Compound  Symmetry  Case  Functional  Computed VBM–CBM gap [eV]
GaAlSe3  C2/m  +2% biaxial strain in the (001) plane, other dimensions held  AM05  0.00